First-principles data

FeCrWO₆ (iron chromium tungsten oxide) [P4₂nm, no. 102] by r2SCAN+U → modulus of elasticity in shear 107 GPa, E-modulus 277 GPa